First-principles data

crystal, symmetry, method, remark, formation energy referenced to the F-43m phases of TaRuCu₄ and TaRuPt₄ [meV atom⁻¹]
TaRuCu₃Pt, R3m, HSE03, doubtful: it includes the strain energy of another functional's geometry, -36.52
TaRuCuPt₃, R3m, MACE-MPA-0 (machine-learned potential), doubtful: the cell and its end members may not have kept one structure, -104.2